Task: estimate the a collision-limit estimate on r²SCAN-D4//PBE0-D3(BJ) with Lindemann falloff result for the gas-phase reaction Al(MeCp) → Al + MeCp (remark: not checked against measurements).
Answer: log10(k_max / s⁻¹) at 300 °C in 100 Pa N₂, with k_max an upper bound on the rate constant -16.3

Task: estimate the HISS result for Cu incorporated on the Hf sublattice in HfZrO₄ (hafnium zirconium oxide) in Pc (total spin moment of 3 μB in the 0 charge state and 2 μB in the -1 charge state) (remark: the same atoms are lower as another defect; the spin is unsure; this method missed its lab check).
Answer: acceptor ionization energy (-1/0) 1.61 eV and (-1/0) CTL below the CBM 4.88 eV

Q: What does DFT (LDA) give for germanium-alloyed rutile TiO₂ containing 1 Ge in place of Ti per 8 formula units (C2/m phase in a (001) film, misfit strain um = 0%, referred to ideal rutile axes a ≤ b) (remark: the same calculation in r2SCAN+rVV10 missed its lab check; r2SCAN+rVV10 missed a lab check of how strain shifts anatase's soft mode; undoped rutile TiO2 comes out much too soft)?
A: The soft TO mode frequency for E ∥ a is 82 cm-1, the wavenumber of the soft transverse optical phonon polarised along b is 82 cm-1, the soft-mode frequency along the c axis is 110 cm-1, the a-axis soft-mode contribution normalized to the a-axis ionic dielectric constant is 0.18, the Δε_soft/ε_ion along b is 0.18 and the relative contribution of the soft mode to the lattice dielectric constant along c is 0.40.

Task: estimate the DFT (r2SCAN) result for grain-boundary Ti in fcc Cu (Σ9 asymmetric tilt, planes (111)/(1̄1̄5), axis [11̄0]) (replacing copper 1.2 Å from the grain-boundary plane, one solute atom for every 1.00 nm²) (remark: this method missed its lab check).
Answer: segregation energy relative to a substitutional site in bulk Cu (negative = favorable segregation) -0.24 eV

Q: What does HISS + transition-state theory with r²SCAN prefactors give for H interstitial in low-density amorphous InGaZnO₄ (5.24 g/cm³) (averaged over sites) (remark: a learned potential made the glass; not checked against measurements; in r2SCAN it would probably ionise first at some sites; a larger cell would probably lower r2SCAN's barrier at some sites)?
A: The log₁₀ Γ (Γ in s⁻¹), minimum-barrier hop from metal-bonded H to hydroxyl, charge -1, T = 100 °C is -3.8, the log₁₀ Γ (Γ in s⁻¹), minimum-barrier hop from metal-bonded H to hydroxyl, charge -1, T = 250 °C is 1.1 and the log₁₀ Γ (Γ in s⁻¹), minimum-barrier hop from metal-bonded H to hydroxyl, charge -1, T = 400 °C is 3.8.

Q: What does DD-PBE0 on HSE06 geometries give for the Al-C pair (Al_{Si}–C_{N}) in β-N₄Si₃ (charge +1, spin 1/2, on the N site with 3 Si at a mean 1.73 Å, about C1 symmetry, nucleus: Si with 3 N at 1.71 to 1.73 Å and 1 C at 1.93 Å, 1.93 Å from the atom with the most spin, the higher in isotropic coupling's size of 2 such) (remark: the isotropic part lacks core polarization)?
A: The isotropic hyperfine constant a(²⁹Si) is 21.1 MHz and the ²⁹Si anisotropic HFCC A_aniso (A∥ = A_iso + 2A_aniso) is -1.87 MHz.

Q: What does ωB97M-V//r²SCAN+rVV10 give for octafluorocyclobutane adsorbed on bare Si0.5Ge0.5(100), with buckled dimers (p(2×2)) (associative (non-dissociative) adsorption at 0.82 nm⁻²) (remark: the same calculation in r2SCAN+rVV10 missed its lab check; one random arrangement of the alloy)?
A: The adsorption energy, defined as E(adsorbate/surface) − E(surface) − E(free adsorbate) is -0.46 eV.

Q: What does optB86b-vdW on r²SCAN geometries give for La incorporated on the Al sublattice in intermetallic Al₃Sc in Pm3̄m (rich limits from the elemental reference phases or the onset of spontaneous vacancy formation, neglecting secondary compound phases) (remark: not checked against measurements)?
A: The heat of solution of bulk lanthanum at the Al-rich limit is 2.83 eV and the heat of solution of bulk lanthanum at the Sc-rich limit is 2.19 eV.